Computed values

* TiZrHfPb3O9 in #156, +2% biaxial strain in the (0001) plane, other dimensions held: GLLB-SC reciprocal of the direction-averaged inverse hole effective mass 0.942 mₑ
* 2H-WTe2: DFT (LDA) electron band mass 0.47 mₑ
* ZrHfCN in #6: DFT-PBEsol V/N 12.0 A^3/atom
* beta-Ga2Se3 in Cc: HSE06@PBE computed minimum vertical band gap 1.976 eV [expt.: band gap = 1.98 eV (β, 300 K, electrical)]
* ScSbSeTe2, two-dimensional structure: DFT-PBE electron band mass 0.14 mₑ
* BiNi2Y2Sb in #160: PET-OMat-S (machine-learned potential) Voigt–Reuss–Hill shear modulus 55.01 GPa, E_Hill 135.2 GPa, elastic stiffness constant C11 155.1 GPa, elastic stiffness constant C12 45.19 GPa, elastic stiffness constant C13 50.73 GPa, elastic stiffness constant C33 145.5 GPa
* Ti3Sr2BaO9 in #65, +2% biaxial strain in the (001) plane, other dimensions held: BLYP computed minimum vertical band gap 2.017 eV
* Zn5HgS6 in P3m1: SevenNet-0 (machine-learned potential) K_0 66 GPa
* Mn2Ag7KO6 in #12: PBE+U magnetization M 0.49 μB per atom
* GaMnCu2Se4 in #82, +1.6% biaxial strain in the (001) plane, other dimensions held: DFT-PBE computed bandgap 0.00 eV
* CdBeH2F2 in Cmmm: vdW-DF-C09 (remark: doubtful: it includes the strain energy of another functional's geometry) formation energy per atom -1.20 eV/atom
* InCuAg2 in #156, +1.5% biaxial strain in the (0001) plane: rev-vdW-DF2 (remark: doubtful: the k-mesh, or the interpolation on it, may be too coarse) electronic DOS in a window of about ±0.2 eV centered on the Fermi energy 0.307 states/eV per atom